Within r²SCAN ΔSCF on r²SCAN+rVV10 geometries, a surface O atom (bonded to Si, and to Si of the adsorbate; 0.4 Å below the adsorbate-free surface's top heavy atom) beside the adsorbed product of the step Si-O-H* + HfCl4 → Si-O-HfCl3* + HCl (earlier: SiCl4 binds at O-H and loses Cl as HCl, then H2O replaces the grafted group's Cl with OH, releasing HCl (three times)) on α-cristobalite SiO<sub>2</sub>(101) surface with 4.9 single silanol groups per nm² (coverage 0.61 per nm²) (remark: its lab check passed, but had no case like this; the product may have lower forms) is found to have an O 1s core-electron binding energy (CEBE) from the adsorbate-free substrate's vacuum level on a scale anchored to one measured line of 537.84 eV, an O 1s relative binding energy (substrate line set to zero) of -0.13 eV, an initial-state contribution to the O 1s core-level shift relative to the substrate peak of -0.19 eV and a relaxation contribution to the O 1s chemical shift with respect to the substrate peak of 0.06 eV.